Computed values

According to r2SCAN, WCrPt$_6$ (Pmm2) has a DOS within ~0.4 eV of E$_F$ of 0.873 states/eV per atom and a maximum spin magnetic moment on a single atom of 3.242 μB.
At the MGGAC level, AuSn5Sb4 (I4/mmm) shows a DOS within ~0.2 eV of E$_F$ of 0.468 states/eV per atom.
According to LDA, InGaBi2 (C2/m) (+2.4% biaxial strain in the (001) plane, other dimensions held) has a DOS within ~0.2 eV of E$_F$ of 0.411 states/eV per atom.
According to r2SCAN+D3(BJ), SiH$_8$ (I$\bar{4}$m2) (remark: doubtful) has an effective mass of electrons of 0.82 m_0.
At the LAK level, CdBe4S3Te2 (Imm2) (+1.12% shear strain between [001] and [100]) shows a calculated band gap of 1.4 eV.
According to HSE06, Ga$_2$S$_2$Te (I4$_1$md) (-0.5% uniaxial strain along [100]) (remark: doubtful: the cell may not be fully relaxed) has a mean nearest-neighbour (NN) spacing of 2.349 Å, a shortest bond length from Ga to its first coordination sphere of 2.297 Å, a maximum first-shell Ga–neighbour separation r$_{max}$ of 2.560 Å and an average transverse strain of 0.192 %.
According to r2SCAN, Cu3NS4 (I-42m) has a calculated band gap of 0.0 eV.
At the SevenNet-l3i5 (machine-learned potential) level, In$_3$BN$_2$As$_2$ (Cm) shows a minimum optical phonon frequency ω$_{min}$ at the Γ point (imaginary modes negative) of 35.63 cm⁻¹.